r²SCAN predicts that interstitial Fe in monoclinic HfO2 in P21/c (net spin 2 μB at charge 0 and 1 μB at charge -1) (remark: such energies were too low in their lab check) has a Franck-Condon photoionization energy for electron release from charge -1 of 1.37 eV.
DD-r²SCAN gives C on La's site in hexagonal La2O3 in P-3m1 (net spin 0 μB at charge -1 and 1 μB at charge -2, in a metastable form at charge -1) (remark: it has rearranged away from the named sites; one charge is never the lowest (negative U); the same atoms are lower as another defect; such values missed their lab check) a Franck-Condon photoionization energy for electron release from charge -2 of 2.64 eV.
r²SCAN predicts that Ni substituting for Y (Ni_{Y}) in cubic yttrium sesquioxide (Y site with O coordination number 6 and average bond distance 2.28 Å, supercell moment 2 μB for charge -1, 1 μB for charge -2, metastable atomic arrangement for charge -2) (remark: such energies were too low in their lab check) has a Franck-Condon photoionization energy for electron release from charge -2 of 2.55 eV.
DD-r²SCAN gives a N–O defect pair (N_{C}–O_{C}) in 4H-carborundum in P6₃mc (hexagonal and quasi-cubic C sites, net spin 1 μB at charge 0 and 0 μB at charge -1, metastable configuration at charge -1) (remark: one charge is never the lowest (negative U); such values missed their lab check) a Franck-Condon photoionization energy for electron release from charge -1 of 1.22 eV and an E_em^vert (h⁺ capture, initial q = -1) of 2.28 eV.